* orthorhombic InAl2N3 [Cmc2_1]: DFT-LDA volume 11.6 Å³ per atom